PBEsol+DMFT run on Mn4Rh4BiSb3 (P-43m, cubic) finished: calculated VBM–CBM gap = 0.00 eV